EI fragmentation PtBr(CO) + e⁻ → [CO]⁺ + PtBr + 2e⁻ (gas phase)
functional: ωB97M-V//ωB97X-D3(BJ)
remark: not checked against measurements
thermochemical threshold energy at 0 K: 16.59 eV

the gas-phase dissociative ionization e⁻ + CF2Br2 → CF2Br⁺ + Br + 2 e⁻
functional: B2GP-PLYP-D3(BJ)//ωB97X-D3(BJ)
remark: this method's mean absolute error is over its lab check's limit
thermochemical threshold energy at 0 K: 11.00 eV

gas-phase dissociative ionization e⁻ + MoCp(CO)2(NO) → MoCp(CO)(NO)⁺ + CO + 2 e⁻
functional: PBE0-D3(BJ)//ωB97X-D3(BJ)
remark: not checked against measurements; the double hybrid and the other functionals disagree
thermochemical threshold energy at 0 K: 9.33 eV

F-loss channel forming CF3CH⁻ in DEA to gaseous CF3CHF, parent molecule: 1,2,2,2-tetrafluoroethyl radical
functional: ωB97M-V//ωB97X-D3(BJ)
remark: not checked against measurements
thermochemical threshold energy at 0 K: 3.18 eV

gas-phase dissociative ionization e⁻ + Ti(NMe2)2(OH)2 → Ti(NMe2)(OH)2⁺ + NMe2 + 2 e⁻
functional: ωB97M-V//ωB97X-D3(BJ)
remark: not checked against measurements
thermochemical threshold energy at 0 K: 9.57 eV

the gas-phase dissociative ionization e⁻ + Fe(CO)2(NO) → Fe(CO)(NO) + CO⁺ + 2 e⁻
functional: B2GP-PLYP-D3(BJ)//ωB97X-D3(BJ)
remark: not checked against measurements
thermochemical threshold energy at 0 K: 15.44 eV

reaction In(NH3)(g) + e⁻ → In⁻(g) + NH3⁺(g) + e⁻
functional: B2GP-PLYP-D3(BJ)//ωB97X-D3(BJ)
remark: not checked against measurements; an atom's spin-orbit lowering may be too small
thermochemical threshold energy at 0 K: 10.09 eV

gas-phase Cr(PF3)2⁺ production via e⁻ + Cr(PF3)3 → Cr(PF3)2⁺ + PF3 + 2e⁻
functional: r2SCAN-D4//ωB97X-D3(BJ)
remark: not checked against measurements; a ground state's spin is unsure
thermochemical threshold energy at 0 K: 7.09 eV

dissociative electron attachment to gas-phase CoOI yielding O⁻ and CoI
functional: CCSD(T)//ωB97X-D3(BJ)
remark: not checked against measurements
thermochemical threshold energy at 0 K: 3.01 eV

the gas-phase ion-pair formation e⁻ + AlH3(py) → AlH2(py)⁺ + H⁻ + e⁻, py: pyridine
functional: PBE0-D3(BJ)//ωB97X-D3(BJ)
remark: not checked against measurements
thermochemical threshold energy at 0 K: 7.94 eV

the gas-phase ion-pair formation e⁻ + InH3(OMe2) → InH2(OMe2)⁺ + H⁻ + e⁻
functional: B2GP-PLYP-D3(BJ)//ωB97X-D3(BJ)
remark: not checked against measurements
thermochemical threshold energy at 0 K: 8.03 eV

dissociative electron attachment to gas-phase TaF(NH2) yielding F⁻ and Ta(NH2)
functional: PBE0-D3(BJ)//ωB97X-D3(BJ)
remark: not checked against measurements; a ground state's spin is unsure
thermochemical threshold energy at 0 K: 3.22 eV

gas-phase dissociative ionization e⁻ + TiCpF → TiCp⁺ + F + 2 e⁻
functional: B2GP-PLYP-D3(BJ)//ωB97X-D3(BJ)
remark: not checked against measurements
thermochemical threshold energy at 0 K: 12.26 eV

gas-phase electron-impact dissociative ionization ZnBr2 + e⁻ → Br⁺ + ZnBr + 2e⁻
functional: PBE0-D3(BJ)//ωB97X-D3(BJ)
remark: not checked against measurements
thermochemical threshold energy at 0 K: 15.53 eV

the gas-phase dissociative electron attachment e⁻ + TiO(OH)2 → TiO(OH) + OH⁻
functional: CCSD(T)//ωB97X-D3(BJ)
remark: not checked against measurements; some of this molecule's thresholds have a large triples correction
thermochemical threshold energy at 0 K: 3.75 eV

gas-phase ion-pair formation e⁻ + MnCp → Mn⁺ + Cp⁻ + e⁻
functional: CCSD(T)//ωB97X-D3(BJ)
remark: not checked against measurements
thermochemical threshold energy at 0 K: 8.12 eV

dissociative electron ionisation of isolated SiCl3(OSiH3) (products: SiCl3, rearranged SiH3O⁺, 2 e⁻)
functional: PBE0-D3(BJ)//ωB97X-D3(BJ)
remark: not checked against measurements
thermochemical threshold energy at 0 K: 11.78 eV

dissociative electron attachment to gas-phase LuF yielding F⁻ and Lu
functional: ωB97M-V//ωB97X-D3(BJ)
remark: not checked against measurements; includes a large, rough spin-orbit shift; an atom's spin-orbit lowering may be too small
thermochemical threshold energy at 0 K: 4.00 eV

Cl⁻ formation from gaseous RuCl3(OH) by electron-induced ion-pair dissociation, leaving RuCl2(OH)⁺
functional: ωB97M-V//ωB97X-D3(BJ)
remark: not checked against measurements
thermochemical threshold energy at 0 K: 8.18 eV

the gas-phase dissociative electron attachment e⁻ + GeMe(vinyl) → GeMe⁻ + C2H3
functional: B2GP-PLYP-D3(BJ)//ωB97X-D3(BJ)
remark: not checked against measurements
thermochemical threshold energy at 0 K: 2.48 eV

gas-phase dissociative electron attachment e⁻ + C5Me5 → C9H12⁻ (SMILES CC1=C(C)C(C)=C(C)[C]1) + CH3, parent molecule: pentamethylcyclopentadienyl radical
functional: ωB97M-V//ωB97X-D3(BJ)
remark: not checked against measurements
thermochemical threshold energy at 0 K: 3.22 eV

the gas-phase dissociative ionization e⁻ + [CuF]2 → CuF⁺ + CuF + 2 e⁻
functional: PBE0-D3(BJ)//ωB97X-D3(BJ)
remark: not checked against measurements
thermochemical threshold energy at 0 K: 12.12 eV

gas-phase dissociative electron attachment e⁻ + AlH2(NEtMe) → AlH(NEtMe)⁻ + H
functional: PBE0-D3(BJ)//ωB97X-D3(BJ)
remark: not checked against measurements
thermochemical threshold energy at 0 K: 2.43 eV

O-loss channel forming LaF⁻ in DEA to gaseous LaOF
functional: CCSD(T)//ωB97X-D3(BJ)
remark: not checked against measurements
thermochemical threshold energy at 0 K: 6.54 eV

EI fragmentation Fe(C2H4)(CO)3 + e⁻ → [C2H4]⁺ + Fe(CO)3 + 2e⁻ (gas phase)
functional: PBE0-D3(BJ)//ωB97X-D3(BJ)
remark: not checked against measurements; a ground state's spin is unsure
thermochemical threshold energy at 0 K: 11.39 eV

gas-phase ion-pair formation e⁻ + MoCl5(SMe2) → MoCl4(SMe2)⁺ + Cl⁻ + e⁻
functional: PBE0-D3(BJ)//ωB97X-D3(BJ)
remark: not checked against measurements
thermochemical threshold energy at 0 K: 6.36 eV

F⁻ formation from gaseous SnF4(NH3) by electron-induced ion-pair dissociation, leaving SnF3(NH3)⁺
functional: ωB97M-V//ωB97X-D3(BJ)
remark: not checked against measurements
thermochemical threshold energy at 0 K: 9.20 eV

the gas-phase dissociative ionization e⁻ + FeCp(SiH3)(CO)2 → FeCp(SiH3)(CO)⁺ (rearranged) + CO + 2 e⁻
functional: PBE0-D3(BJ)//ωB97X-D3(BJ)
remark: not checked against measurements; the double hybrid and the other functionals disagree; a ground state's spin is unsure
thermochemical threshold energy at 0 K: 8.76 eV

gas-phase dissociative ionization e⁻ + GaMe2(NH3) → GaMe2 + NH3⁺ + 2 e⁻
functional: PBE0-D3(BJ)//ωB97X-D3(BJ)
remark: not checked against measurements
thermochemical threshold energy at 0 K: 10.57 eV

gas-phase dissociative ionization e⁻ + Se(NMe2)2 → Se(NMe2)⁺ + NMe2 + 2 e⁻
functional: CCSD(T)//ωB97X-D3(BJ)
remark: not checked against measurements
thermochemical threshold energy at 0 K: 9.49 eV

gas-phase ion-pair formation e⁻ + BCl2(NEt2) → BCl(NEt2)⁺ + Cl⁻ + e⁻
functional: r2SCAN-D4//ωB97X-D3(BJ)
remark: not checked against measurements
thermochemical threshold energy at 0 K: 7.67 eV

gas-phase dissociative ionization e⁻ + SnEtCl2 → SnCl2 + C2H5⁺ + 2 e⁻
functional: ωB97M-V//ωB97X-D3(BJ)
remark: not checked against measurements
thermochemical threshold energy at 0 K: 8.86 eV